Calculated properties

When TiPd<sub>4</sub> (space group No. 87) is calculated with r2SCAN+SOC, the density of states within about 0.2 eV of the Fermi level is 0.936 states/eV per atom.

We ran r2SCAN+SOC on a RuIr(11-20) slab (space group No. 187) (slab thickness = 4.1 Å) and found that its density of states within about 0.2 eV of the Fermi level is 1.548 states/eV per atom.

When a VO(100) slab (space group No. 129) (slab thickness = 9.8 Å) is calculated with HISS, the density of states within about 0.2 eV of the Fermi level is 0.084 states/eV per atom.

We ran PBEsol on a Zr<sub>2</sub>B(11-20) slab (space group No. 160) (slab thickness = 9.5 Å) (remark: doubtful: the cells may differ in a second way, such as a distortion that only some of them made, so their differences needn't come from the stated change) and found that its density of states within about 0.2 eV of the Fermi level is 0.987 states/eV per atom.

When a (100) thin film of VZnGa<sub>2</sub> (thickness: approx. 9 Å) is calculated with HSE06, the density of states within about 0.2 eV of the Fermi level is 0.265 states/eV per atom, the spin polarisation near the Fermi level is -81.34 % and the largest spin moment on one atom is 2.296 μB.

When a SrAgZnSi<sub>2</sub>(100) slab (space group No. 119) (slab thickness = 4.3 Å) is calculated with r2SCAN+D3(BJ) (remark: doubtful), the density of states within about 0.2 eV of the Fermi level is 0.300 states/eV per atom.

When an YAu<sub>2</sub>Ga<sub>2</sub>(100) slab (space group No. 129) (slab thickness = 8.5 Å) is calculated with r2SCAN+SOC (remark: doubtful: the cells may differ in a second way, such as a distortion that only some of them made, so their differences needn't come from the stated change), the density of states within about 0.2 eV of the Fermi level is 0.393 states/eV per atom.

When the (0001) surface of Pt2Te (space group P63/mmc) (8.7 Å film) is calculated with HISS, the density of states within about 0.2 eV of the Fermi level is 0.404 states/eV per atom.

We ran HSE06 on a Mg<sub>5</sub>Pd<sub>6</sub>Sn(001) slab (space group No. 10) (slab thickness = 19.9 Å) and found that its density of states within about 0.2 eV of the Fermi level is 0.331 states/eV per atom.

When Ir3Sn4 (space group R-3m) is calculated with HISS, the density of states within about 0.2 eV of the Fermi level is 0.265 states/eV per atom.

When a Ti<sub>2</sub>Ni<sub>3</sub>(001) slab (space group No. 63) (slab thickness = 8.5 Å) is calculated with LDA, the density of states within about 0.2 eV of the Fermi level is 0.834 states/eV per atom.

When LaCoPdSb2 (space group P4/nmm) is calculated with LDA, the density of states within about 0.2 eV of the Fermi level is 0.533 states/eV per atom.

We ran r2SCAN on a Ti<sub>5</sub>Mn<sub>4</sub>Cu(110) slab (space group No. 123) (slab thickness = 4.2 Å) (remark: doubtful) and found that its density of states within about 0.2 eV of the Fermi level is 0.790 states/eV per atom, its spin polarisation near the Fermi level is -23.77 % and its largest spin moment on one atom is 3.347 μB.

We ran PBEsol on MgPd4Sn2 (space group R-3m) and found that its density of states within about 0.2 eV of the Fermi level is 0.470 states/eV per atom.

We ran r2SCAN on the (100) surface of SrFeCoSi2 (space group I-4m2) (5.9 Å film) and found that its density of states within about 0.2 eV of the Fermi level is 0.347 states/eV per atom, its spin polarisation near the Fermi level is 15.75 % and its largest spin moment on one atom is 2.461 μB.

When a V<sub>7</sub>Rh(100) slab (space group No. 139) (slab thickness = 6.3 Å) is calculated with r2SCAN, the density of states within about 0.2 eV of the Fermi level is 1.282 states/eV per atom.

We ran r2SCAN on a (100) film of IrB (about 8 Å thick, with Pt for the outermost Ir) and found that its density of states within about 0.2 eV of the Fermi level is 0.322 states/eV per atom.

We ran PBEsol on a LiNbO3-type LiReO<sub>3</sub>(11-20) slab (slab thickness = 7.6 Å) and found that its density of states within about 0.2 eV of the Fermi level is 0.353 states/eV per atom.

When a FeSb<sub>2</sub>(010) slab (space group No. 58) (slab thickness = 12.9 Å) is calculated with r2SCAN+rVV10, the density of states within about 0.2 eV of the Fermi level is 0.600 states/eV per atom, the spin polarisation near the Fermi level is -23.81 % and the largest spin moment on one atom is 2.423 μB.

When a Pd<sub>4</sub>As(001) slab (space group No. 114) (slab thickness = 5.7 Å) is calculated with HSE06, the density of states within about 0.2 eV of the Fermi level is 0.350 states/eV per atom.

When a WP<sub>2</sub>(010) slab (space group No. 12) (slab thickness = 7.9 Å) is calculated with optB88-vdW, the density of states within about 0.2 eV of the Fermi level is 0.523 states/eV per atom.

When a (101) thin film of Sr<sub>3</sub>Co<sub>2</sub>O<sub>4</sub>Cl<sub>2</sub> (~8 Å thick, outermost Co replaced by Ni) is calculated with GAM, the density of states within about 0.2 eV of the Fermi level is 0.581 states/eV per atom, the spin polarisation near the Fermi level is -90.36 % and the largest spin moment on one atom is 1.907 μB.

When PtAs (space group P63/mmc) is calculated with r2SCAN, the density of states within about 0.2 eV of the Fermi level is 0.478 states/eV per atom and the mean Fermi velocity is 6.636 10⁵ m/s.

We ran HSE06 on an YScRuAg(110) slab (space group No. 99) (slab thickness = 4.7 Å) and found that its density of states within about 0.2 eV of the Fermi level is 0.584 states/eV per atom.

We ran TM on a TiCu<sub>3</sub>(100) slab (space group No. 59) (slab thickness = 8.5 Å) and found that its density of states within about 0.2 eV of the Fermi level is 0.786 states/eV per atom.

When a Nb<sub>4</sub>B<sub>2</sub>SnAs(11-20) slab (space group No. 187) (slab thickness = 8.3 Å) is calculated with SOGGA, the density of states within about 0.2 eV of the Fermi level is 0.574 states/eV per atom.

We ran optB88-vdW on BaSr<sub>2</sub>In<sub>3</sub> (space group No. 123) and found that its density of states within about 0.2 eV of the Fermi level is 0.675 states/eV per atom.

When the (100) surface of Zr4NiS8 (space group C2/m) (8.4 Å film) is calculated with HSE06, the density of states within about 0.2 eV of the Fermi level is 0.215 states/eV per atom.

When a Ni<sub>2</sub>ZrGe<sub>2</sub>(100) slab (space group No. 139) (slab thickness = 5.7 Å) is calculated with r2SCAN, the density of states within about 0.2 eV of the Fermi level is 0.704 states/eV per atom.

When a MgSc<sub>2</sub>Au<sub>4</sub>In(11-20) slab (space group No. 166) (slab thickness = 11.7 Å) is calculated with r2SCAN, the density of states within about 0.2 eV of the Fermi level is 0.507 states/eV per atom.

When a MnRuCoGa(110) slab (space group No. 216) (slab thickness = 8.2 Å) is calculated with PBEsol, the density of states within about 0.2 eV of the Fermi level is 0.996 states/eV per atom, the spin polarisation near the Fermi level is 39.74 % and the largest spin moment on one atom is 3.013 μB.

We ran r2SCAN on the (010) surface of La2CuSn6 (space group Amm2) (8.9 Å film) and found that its density of states within about 0.2 eV of the Fermi level is 0.441 states/eV per atom.